crystal  functional  shortest Ge-C distance to the leaving ligand in the reactant [Å]  longest Ge-C distance to the leaving ligand in the reactant [Å]  total Wiberg-Mayer bond order to the leaving ligand  relaxed force constant of the bond that breaks [N/m]  Bader charge on the leaving ligand in the reactant [e]  electronic dissociation energy to unrelaxed fragments [kJ/mol]
the gas-phase reaction GeCpMe3 → GeMe3 + Cp  PBE0-D3(BJ)  2.011  3.609  0.87  188  -0.45  331